DFT results

Task: estimate the r2SCAN+rVV10 result for a film of BaMoO$_{4}$(001) [I4$_{1}$/a] on BaO$_{2}$(001) [I4/mmm].
Answer: work of separation 0.719 J/m2, shortest film–substrate distance 2.74 Å and interface dipole 0.569 eV

Q: What does r2SCAN+rVV10 give for a film of GaP(110) [F-43m] on NaF(100) [Fm-3m]?
A: The work of separation is 0.268 J/m2, the shortest film–substrate distance is 1.97 Å and the interface dipole is 1.86 eV.

Q: What does r2SCAN+rVV10 give for a film of Ag$_{3}$AsS$_{4}$(010) [Pmn2$_{1}$] on Sb$_{2}$Te$_{3}$(0001) [R-3m]?
A: The work of separation is 0.301 J/m2, the shortest film–substrate distance is 3.38 Å and the interface dipole is 0.355 eV.

Task: estimate the r2SCAN+rVV10 result for Fm-3m SrO(100) on C2/c SrGeO3(100), fit 2.
Answer: work of separation 0.560 J/m2, shortest film–substrate distance 2.32 Å and interface dipole 0.487 eV

Q: What does r2SCAN+rVV10 give for Im-3m Ra(110) on I-42d CuAlTe2(110) (remark: this method failed a lab check: work of separation)?
A: The work of separation is 1.10 J/m2.

Task: estimate the r2SCAN+rVV10 result for V(110) on Ti$_{2}$N(111).
Answer: work of separation 3.94 J/m2, work of adhesion (capped at twice the metal surface energy) 3.94 J/m2, contact angle 69.7 ° and interface spacing 1.18 Å

Q: What does r2SCAN+rVV10 give for a film of CdTe(110) [F-43m] on CdAs$_{2}$O$_{6}$(10-12) [P-31m], lattice match 2?
A: The work of separation is 0.503 J/m2, the shortest film–substrate distance is 2.25 Å and the interface dipole is -0.372 eV.

Task: estimate the r2SCAN+rVV10 result for a film of Gd$_{2}$O$_{3}$(110) [Ia-3] on Ba$_{2}$BiSbO$_{6}$(10-14) [R-3].
Answer: work of separation 1.09 J/m2, shortest film–substrate distance 2.06 Å and interface dipole -1.20 eV

Q: What does r2SCAN+rVV10 give for Re(0001) on CaF$_{2}$(111) (remark: this method failed a lab check: a work of adhesion's change between two substrates)?
A: The work of separation is 0.560 J/m2, the work of adhesion (capped at twice the metal surface energy) is 0.559 J/m2 and the contact angle is 146 °.

Task: estimate the r2SCAN+rVV10 result for I4/mmm Pa(112) on Fm-3m Cu(111), fit 3.
Answer: work of separation 3.19 J/m2, shortest film–substrate distance 2.60 Å and interfacial contact potential -1.41 eV

Task: estimate the r2SCAN+rVV10 result for a film of Sr$_{2}$Nb$_{5}$O$_{9}$(001) [P4/mmm] on Ti$_{2}$InN(10-10) [P6$_{3}$/mmc].
Answer: work of separation 0.973 J/m2, shortest film–substrate distance 2.05 Å and interfacial contact potential -0.989 eV

Q: What does r2SCAN+rVV10 give for a film of BaGeO$_{3}$(001) [P2$_{1}$2$_{1}$2$_{1}$] on MgF$_{2}$(101) [P4$_{2}$/mnm]?
A: The work of separation is 0.969 J/m2, the shortest film–substrate distance is 2.08 Å and the interface dipole is -1.85 eV.

Task: estimate the r2SCAN+rVV10 result for a film of AgCu$_{2}$PS$_{4}$(010) [Pmn2$_{1}$] on TiO$_{2}$(100) [P4$_{2}$/mnm].
Answer: work of separation 0.240 J/m2, shortest film–substrate distance 2.13 Å and interface dipole -0.0837 eV

Task: estimate the r2SCAN+rVV10 result for a film of NiTiO$_{3}$(0001) [R-3] on RbNdSe$_{2}$(0001) [R-3m].
Answer: work of separation 0.713 J/m2, shortest film–substrate distance 2.49 Å and interface dipole 1.87 eV

Task: estimate the r2SCAN+rVV10 result for a film of WC(10-10) [P-6m2] on NdZn(110) [Pm-3m].
Answer: work of separation 3.40 J/m2, shortest film–substrate distance 2.05 Å and interfacial contact potential 2.07 eV

Q: What does r2SCAN+rVV10 give for I-4 Zr3Te(110) on Fm-3m Au(110)?
A: The work of separation is 4.36 J/m2, the shortest film–substrate distance is 2.69 Å and the interfacial contact potential is -1.56 eV.